Simulation summary

When the elementary step CCHC* + * → CHC* + C* on Ru(10-15) is calculated with harmonic transition-state theory on r2SCAN+rVV10//rev-vdW-DF2 (remark: the same calculation in rev-vdW-DF2 missed its lab check on barriers), the log10 of the forward rate constant in s⁻¹ (200 °C) is 5.5, the log10 of the forward rate constant in s⁻¹ (300 °C) is 6.9, the log10 of the forward rate constant in s⁻¹ (400 °C) is 7.9 and the log10 of the backward rate constant in s⁻¹ (300 °C, per site at unit coverages) is -1.2.